DFT results

Ba3O9Te2 (R-3c) by DFT (r2SCAN) → rms displacement along one axis at 0 K (Ba) 0.041 Å, rms displacement along one axis at 0 K (Te) 0.033 Å, rms displacement along one axis at 0 K (O) 0.061 Å
GaNbO4 (gallium orthoniobate) (C2/m) by DFT (r2SCAN) (remark: without LO-TO splitting) → top optical phonon 919 cm⁻¹
c-diindium trioxide by DFT (r2SCAN) → mean phonon frequency (In) 175 cm-1, mean phonon frequency (O) 429 cm-1
F5Mn3O (C2/m) by r2SCAN+U and HSE06 → strongest infrared line 293 cm-1, strongest infrared line's intensity 487 km/mol, total infrared intensity 2766 km/mol, highest polar longitudinal frequency 627 cm-1
BiGaO6Sr2 (I4/m) by r2SCAN+SOC (remark: The undoped crystal's own electrons and holes change the coefficient by 10 μV/K or more up to 10¹⁹ per cm³ at 900 K, and the second set's often at heavier doping and lower temperature too. Those values hang on the gap, and on giving electrons and holes the same relaxation time. r2SCAN usually makes a gap too narrow. HSE06 gives these bands a gap of 1.80 eV) → undoped conductivity over relaxation time (a, 600 K) 0.00064 ×10¹⁸ per Ω m s, undoped conductivity over relaxation time (a, 900 K) 0.029 ×10¹⁸ per Ω m s, undoped conductivity over relaxation time (c, 600 K) 0.00084 ×10¹⁸ per Ω m s, undoped conductivity over relaxation time (c, 900 K) 0.038 ×10¹⁸ per Ω m s
BaF5V (C2/c) by r2SCAN+U (remark: has imaginary modes) → most imaginary phonon frequency -15 cm-1, highest phonon frequency 663 cm-1, highest longitudinal phonon frequency at gamma 663 cm-1
GeSe4Sn (P-42c) by r2SCAN and r2SCAN+rVV10 → electronic permittivity 7.21, ionic permittivity 3.35, refractive index 2.68, birefringence 0.058, reflectance below the gap 0.209, electronic polarisability 27.5 Å³ per formula unit
Ba2CuO2Se (P4/mmm), at 600 K by DFT (r2SCAN) → lattice thermal conductivity 1.9 W/(m K), isotopically pure lattice thermal conductivity 1.9 W/(m K), lattice thermal conductivity in 100 nm grains 1.7 W/(m K), lattice thermal diffusivity 0.96 mm²/s, isochoric heat capacity 2.01 MJ/(m³ K), heat capacity weighted anharmonic linewidth percent of frequency 6.8